With PBEsol ΔSCF on r2SCAN+rVV10 geometries, we obtain for a Si atom (bonded to 2 N and 2 C) of intact adsorbed SiMe2(NMe2)2 on a-InGaZnO$_{4}$ functionalized with OH at 6.9 groups/nm² (at a coverage of 0.86/nm²) (remark: its lab check passed, but had no case like this; one small patch, and a learned potential made the glass; the surface is metastable, as it has a lower form; a bond of the surface opens) a Si 2p3/2 binding energy (referenced to the vacuum level of the adsorbate-free surface, calibrated to one measured line) of 106.00 eV. With rev-vdW-DF2//r2SCAN+rVV10, we obtain for the reaction PH3 → PH2* + H* (with the H going to the surface's O, opening one of the surface's Si-O bonds) on methyl-terminated amorphous SiO$_{2}$ with residual OH (2.8 Si-CH$_{3}$ and 1.4 OH per nm²), a model of SiOCH (slab cell with a surface area of 1.45 nm²) (remark: r2SCAN+rVV10 missed its lab check on barriers; a lower path may exist; one patch of a glass that a learned potential made; the slab may have a lower form) an activation barrier from the adsorbed state of 2.81 eV and an apparent activation energy relative to the separated reactants of 2.41 eV.